Computed values

Formula, Case, Method, Remark, Result
perovskite-phase KTaO₃ with Na occupying 1 of the K sites in 8 formula units, "stress-free, space group Pm-3m, pseudocubic axes a ≤ b ≤ c, single domain at 0 K and fixed strain", DFT (PBEsol), the same calculation in r2SCAN+rVV10 missed its lab check; the soft mode is very sensitive to the pseudopotentials, average static dielectric constant 350; static dielectric tensor component ε_aa 350; static permittivity ε_b 350; ε_c(0) 350
anion-substituted t-phase HfO₂ (P42/nmc) with 3.12% N and 3.12% H on anion sites, "stress-free, Hf32O60N2H2 cell", DFT (PBEsol), the same calculation in r2SCAN+rVV10 missed its lab check; linear only in small fields; functionals disagree widely, "ε_r^S (static, mean) 82.3; lowest principal static dielectric constant at constant strain 19.5; intermediate principal value of the clamped static dielectric tensor 99.5; largest eigenvalue of the static dielectric tensor at fixed strain 127.8"
polar orthorhombic (Pca21) ZrO₂ with Si on 3.12% of the cation sites and Ce on 3.12% of the cation sites, "stress-free, one quasi-random Zr30SiCeO64 cell", DFT (r2SCAN), -, "ε_r^S (static, mean) 27.7; ε_a at fixed strain (static, long axis) 22.0; ε_b at fixed strain (static) 30.0; static dielectric constant parallel to the polarization axis c at constant strain 31.1"
"ZrO₂ (polar orthorhombic, No. 29) doped with Al on 6.25% of cation sites and H on 3.12% of anion sites", "stress-free, one quasi-random Zr30Al2O62H2 cell", DFT-LDA, -, "ε_r^S (static, mean) 24.8; ε_a at fixed strain (static, long axis) 20.5; ε_b at fixed strain (static) 26.6; static dielectric constant parallel to the polarization axis c at constant strain 27.4"
perovskite-type BaTiO₃ in which strontium replaces 2 of the barium atoms and hafnium replaces 2 of the titanium atoms in 8 formula units, "one quasi-random cell, stress-free, space group Cm, pseudocubic axes a ≤ b ≤ c, single domain at 0 K and fixed strain", DFT (PBEsol), "the same calculation in r2SCAN+rVV10 missed its lab check; the cell is polar, so this may be a frozen ferroelectric's response", average static dielectric constant 48.8; static dielectric tensor component ε_aa 57.0; static permittivity ε_b 57.0; ε_c(0) 32.4
"ZrO₂ (polar orthorhombic, No. 29) doped with Al on 6.25% of cation sites and Cl on 3.12% of anion sites", "stress-free, one quasi-random Zr30Al2O62Cl2 cell", DFT-LDA, -, "ε_r^S (static, mean) 25.6; ε_a at fixed strain (static, long axis) 20.1; ε_b at fixed strain (static) 27.3; static dielectric constant parallel to the polarization axis c at constant strain 29.4"
"polar orthorhombic (Pca21) Hf0.5Zr0.5O2 with Sr on 3.12% of the cation sites, compensating vacancies on 1.56% of the O sites and uncompensated vacancies on 1.56% of the O sites", "stress-free, one quasi-random Zr16Hf15SrO62 cell", DFT (PBEsol), not checked against measurements, "ε_r^S (static, mean) 25.6; mean optical dielectric constant 5.49; ε_a at fixed strain (static, long axis) 23.3; ε_b at fixed strain (static) 27.3; static dielectric constant parallel to the polarization axis c at constant strain 26.3"
"Hf₀.₇₅Zr₀.₂₅O₂:Gd (Pca2₁, 6.25% cation-site substitution, 1.56% of O sites vacant for charge balance)", "stress-free, one quasi-random Hf23Zr7Gd2O63 cell", DFT (r2SCAN), -, "ε_r^S (static, mean) 22.7; ε_a at fixed strain (static, long axis) 19.9; ε_b at fixed strain (static) 24.2; static dielectric constant parallel to the polarization axis c at constant strain 24.2"
"P21/c HfO₂ with 6.25% of the cations replaced by Mg, charge-balanced by O vacancies at 3.12% site concentration", "clamped to the polar phase's (111) plane at -2% biaxial strain, in its own lowest orientation, one quasi-random Hf30Mg2O62 cell", r2SCAN+rVV10, not checked against measurements; the monoclinic phase is strongly distorted, "ε_r^S (static, mean) 19.8; low-frequency clamped dielectric constant normal to the film, long axis at about 55° and twofold axis at about 55° to the normal, normal within its acute angle 19.4; mean optical dielectric constant 4.47; lowest principal static dielectric constant at constant strain 15.5; intermediate principal value of the clamped static dielectric tensor 19.7; largest eigenvalue of the static dielectric tensor at fixed strain 24.3"
"Sr/Nb co-substituted ZrO₂ (monoclinic, P21/c) with cation fractions of 6.25% and 12.5%, respectively", "stress-free, one quasi-random Zr26Nb4Sr2O64 cell", hybrid DFT (HSE06), -, "ε_r^S (static, mean) 21.7; lowest principal static dielectric constant at constant strain 17.3; intermediate principal value of the clamped static dielectric tensor 23.0; largest eigenvalue of the static dielectric tensor at fixed strain 24.7"
perovskite-type SrZrO₃ in which indium replaces 1 of the zirconium atoms and fluorine replaces 1 of the oxygen atoms in 8 formula units, "lowest arrangement found, stress-free, space group P1, pseudocubic axes a ≤ b ≤ c, single domain at 0 K and fixed strain", DFT-LDA, the same calculation in r2SCAN+rVV10 missed its lab check, average static dielectric constant 28.2; static dielectric tensor component ε_aa 26.5; static permittivity ε_b 26.4; ε_c(0) 31.7
"P21/c ZrO₂ with 6.25% of the cations replaced by Tm, charge-balanced by O vacancies at 1.56% site concentration", "stress-free, one quasi-random Zr30Tm2O63 cell", r2SCAN+rVV10, -, "ε_r^S (static, mean) 19.4; lowest principal static dielectric constant at constant strain 16.1; intermediate principal value of the clamped static dielectric tensor 20.4; largest eigenvalue of the static dielectric tensor at fixed strain 21.8"
polar orthorhombic (Pca21) HfO2 with Gd on 12.5% of the cation sites and F on 6.25% of the anion sites, "stress-free, one quasi-random Hf28Gd4O60F4 cell", hybrid DFT (HSE06), -, "ε_r^S (static, mean) 20.5; ε_a at fixed strain (static, long axis) 18.4; ε_b at fixed strain (static) 21.3; static dielectric constant parallel to the polarization axis c at constant strain 21.8"
monoclinic (P21/c) HfO2 with Si on 6.25% of the cation sites and Ti on 6.25% of the cation sites, "stress-free, one quasi-random Hf28Si2Ti2O64 cell", DFT (r2SCAN), a more distorted form of the stress-free monoclinic phase is lower, "ε_r^S (static, mean) 19.6; lowest principal static dielectric constant at constant strain 15.6; intermediate principal value of the clamped static dielectric tensor 20.5; largest eigenvalue of the static dielectric tensor at fixed strain 22.6"
tetragonal (P42/nmc) Hf0.5Zr0.5O2 with Ca on 3.12% of the cation sites and W on 3.12% of the cation sites, "stress-free, one quasi-random Hf15Zr15CaWO64 cell", r2SCAN+rVV10, this method missed its lab check; linear only in small fields, "ε_r^S (static, mean) 52.7; lowest principal static dielectric constant at constant strain 19.9; intermediate principal value of the clamped static dielectric tensor 61.4; largest eigenvalue of the static dielectric tensor at fixed strain 76.8"
polar orthorhombic (Pca21) HfO₂ with Mg on 6.25% of the cation sites and Nb on 12.5% of the cation sites, "stress-free, one quasi-random Hf26Nb4Mg2O64 cell", r2SCAN+rVV10, -, "ε_r^S (static, mean) 23.2; ε_a at fixed strain (static, long axis) 20.5; ε_b at fixed strain (static) 24.9; static dielectric constant parallel to the polarization axis c at constant strain 24.0"